HfZr2Pt2 (P4/mbm)
functional: r2SCAN
imaginary part of the dielectric constant due to interband transitions at 3 eV: 11
imaginary part of the dielectric constant due to interband transitions at 5 eV: 9.9

LaPdGe (No. 187)
functional: r2SCAN
imaginary part of the dielectric constant due to interband transitions at 3 eV: 11
imaginary part of the dielectric constant due to interband transitions at 5 eV: 7.9

Sr2IrPdAl4 (No. 38)
functional: r2SCAN
imaginary part of the dielectric constant due to interband transitions at 0.5 eV: 57
imaginary part of the dielectric constant due to interband transitions at 0.75 eV: 44
imaginary part of the dielectric constant due to interband transitions at 1 eV: 26
imaginary part of the dielectric constant due to interband transitions at 1.25 eV: 21
imaginary part of the dielectric constant due to interband transitions at 1.5 eV: 16
imaginary part of the dielectric constant due to interband transitions at 2 eV: 8.3

Y3Cu2Ga9 (No. 71)
functional: r2SCAN
imaginary part of the dielectric constant due to interband transitions at 0.5 eV: 71
imaginary part of the dielectric constant due to interband transitions at 0.75 eV: 41
imaginary part of the dielectric constant due to interband transitions at 1 eV: 33
imaginary part of the dielectric constant due to interband transitions at 1.25 eV: 34
imaginary part of the dielectric constant due to interband transitions at 1.5 eV: 28
imaginary part of the dielectric constant due to interband transitions at 2 eV: 29